Computed values

Formula, Symmetry, Method, Ionisation energy by HSE06 at the most stable face [eV], Electron affinity by HSE06 [eV]
RbTlO (100), "C2/m, monoclinic", "HSE06, as a correction to r2SCAN+rVV10", 3.76, 1.78